formula & symmetry & system & functional & remark & result \\
\hline
gas-phase dissociation NiCl2(OMe2) → NiCl2 + Me2O & - & - & PBE0-D3(BJ)//ωB97X-D3(BJ) & not checked against measurements & energy required to break the bond at T = 0 K 0.85 eV \\
a vacancy of Al at the 180° domain wall on (10-10) in wurtzite AlN & - & the zigzag inversion boundary IDB*, charge -3, one defect per 93 Å² of wall, wall moving held flat & PBEsol on r2SCAN+rVV10 geometries & not checked against measurements; uncorrected for its images' field, which can attract the wall & energy barrier for the domain wall to step through the defect in the easier direction 1.452 eV; E$_{a}$ for the wall step through the defect, harder direction 2.407 eV; overall activation energy for the domain wall to cross the defect, easier direction 3.552 eV; overall migration barrier of the domain wall past the defect in the harder direction 3.697 eV \\
gas-phase dissociative ionization e⁻ + GeMe3(OSiH3) → GeMe3 + SiH3O⁺ (rearranged) + 2 e⁻ & - & - & r2SCAN-D4//ωB97X-D3(BJ) & not checked against measurements & 0 K thermochemical threshold energy 10.97 eV \\
cubic Cu & Fm-3m & substitutional Au on the Cu site at the (111) extrinsic stacking fault & RPBE on r2SCAN geometries & not checked against measurements & E$_{seg}$ at the site nearest the fault plane, negative for binding -0.005 eV; ΔE$_{seg}$ (most favorable site near the fault, negative = segregation favored) -0.007 eV \\
clean Ge(001)-(2×1) apart from the reaction site & - & reaction SiH2* → SiH* + H* (decomposition of an adsorbed fragment; the group's H moves to a surface Ge atom that is bonded to its site) bridging neighbouring atoms of two dimers in one row (Ge and Ge), 2.56 nm² slab cell & HSE06-D3(BJ)//r2SCAN+rVV10 & not checked against measurements & reaction energy 0.42 eV; ΔE to the best-site product found -0.22 eV \\
La-substituted wurtzite Al$_{0.67}$Sc$_{0.33}$N (8.33% cation-site substitution) & - & (0001) film, +3% epitaxial strain, one Al$_{28}$Sc$_{16}$La$_{4}$N$_{48}$ SQS supercell & LDA & not checked against measurements & unit-cell parameter a 3.407 angstrom; lattice constant c 4.810 angstrom \\
stack of α-In2Se3-type Ga2Se3 (fourfold side up), α-In2Se3-type Ga2Se3 (fourfold side down) and α-In2Se3-type Ga2Se3 (fourfold side down) (bottom to top) in AcBbA BaAcB AbBcA stacking & - & stacking listed bottom to top, anions in uppercase & HSE06 on r2SCAN+rVV10 geometries & not checked against measurements & valence band edge relative to the vacuum level above the top surface (at 0.32 of the distance from Γ to M) -6.624 eV; wavefunction weight on layer 1 from the bottom at the valence band edge E$_{v}$ 0.00 %; wavefunction weight on layer 2 from the bottom at the valence band edge E$_{v}$ 0.00 %; wavefunction weight on layer 3 from the bottom at the valence band edge E$_{v}$ 100 %; conduction band minimum at Γ relative to the top vacuum level -6.206 eV; layer-projected weight of the conduction band minimum (CBM) on layer 1 from the bottom 50 % \\
the Σ3 (110)/(114)[1-10] asymmetric tilt grain boundary in bcc Fe & - & - & RPBE & not checked against measurements; a lower structure may exist & interfacial work of separation 3.14 J/m² \\
protolytic elimination of C$_{2}$H$_{6}$ from Al(C$_{2}$H$_{5}$)$_{3}$ + HCl to form Al(C$_{2}$H$_{5}$)$_{2}$Cl in the gas phase & - & - & ωB97M-V//ωB97X-D3(BJ) & this method missed its lab check on activation energies & enthalpy barrier at 298 K with respect to the free reactants on the singlet potential energy surface -9.1 kJ/mol \\
tetragonal (P42/nmc) ZrO2 with La on 12.5% of the cation sites and compensating vacancies on 3.12% of the O sites, with the dopants clustered on neighbouring sites & - & unstrained Zr$_{28}$La$_{4}$O$_{62}$ supercell & PBEsol & not checked against measurements; the tetragonal cell is distorted, and is tetragonal only on average & shortest cell edge in the pseudocubic setting 5.150 angstrom; intermediate axis length of the pseudocubic unit cell 5.160 angstrom; longest edge of the pseudocubic cell 5.223 angstrom \\
amorphous In-Ga-Zn-O (In:Ga:Zn = 3:1:1) & - & O atom (bonded to 1 In, 1 Ga and 2 Zn; to 1 In, 1 Ga and 1 Zn without the defect; 2.78 Å from the defect) at an O vacancy (charge +2; the missing O was bonded to 2 In and 2 Zn; nearest metals Zn at 2.2 Å, In at 2.4 Å, In at 2.5 Å, Zn at 2.7 Å and Ga at 3.4 Å) & r2SCAN & such values missed their lab check; a learned potential made the glass & ¹⁷O quadrupole coupling constant (C_Q) -2.60 MHz; quadrupole asymmetry parameter η 0.70 \\
CH$_{3}$CH$_{2}$CH$_{2}$CH$_{2}$ on a tetragonal MoSi$_{2}$(110) surface terminated by both Mo and Si atoms & - & - & r2SCAN+rVV10//rev-vdW-DF2 & the same calculation in rev-vdW-DF2 missed its lab check & ΔE$_{f}$ [CH$_{4}$(g)/H$_{2}$(g) reference] 2.22 eV \\
bare monoclinic HfO2(001) & - & ordered monolayer of the phosphonic acid C10H6F17O3P (R-PO(OH)2 → RPO3H* + H*, R = 1H,1H,2H,2H-perfluorodecyl, H* on a surface anion), 3.79 molecules per nm², 1 per cell & rev-vdW-DF2 & this kind of calculation missed its lab check; such tilts were far too large; includes a rearrangement of the surface & chain tilt θ$_{t}$ away from the perpendicular to the surface 22 deg \\
cubic YMgCu$_{4}$ & F-43m & (110) surface orientation, [1-10] transport direction, no grain boundaries, purely diffuse surface scattering & r2SCAN + a Boltzmann size-effect model & not checked against measurements; its bulk resistivity comes from a calculation that missed its lab check & 295 K resistivity of a square nanowire, 5 nm × 5 nm cross-section 37.3 μΩ-cm; 295 K resistivity of a square nanowire, 10 nm × 10 nm cross-section 25.1 μΩ-cm; 295 K resistivity of a square nanowire, 20 nm × 20 nm cross-section 19.1 μΩ-cm \\
CCHCHCHCC(ads) → CCHCHCHC(ads) + C(ads) on Rh(111) & - & - & r2SCAN+rVV10//rev-vdW-DF2 & not checked against measurements; the slab's lower magnetic state isn't used & ΔE$_{rxn}$ (species adsorbed separately) -0.67 eV \\
zinc-blende CdS & F-43m & Na$_{\mathrm{Cd}}$ defect, under the most favourable growth conditions for the dopant, Δμ_Na = -1.98 eV and Δμ_Cd = -1.54 eV relative to the elemental phases & r2SCAN with HSE06 band edges & not checked against measurements & formation energy at the VBM for charge state +1 1.28 eV; formation energy at the VBM for charge state 0 1.41 eV; formation energy at the VBM for charge state -1 1.82 eV; midgap formation energy 0.77 eV \\